Simulation summary

Crystal & Space group & System & Functional & Calculated band gap [eV] \\
\hline
PdGe3P2 & P1 & - & HISS & 0.00 \\
Ca6AuSb2 & - & slab model of the (10-10) surface, thickness: approx. 14 Å, indexing: ordered cell & DFT-HSE06 & 0.00 \\
Ba2Mg6Ge3 & P-62m & - & DFT-HSE06 & 0.00 \\
CaCuAs & P-62m & - & DFT-HSE06 & 0.32 \\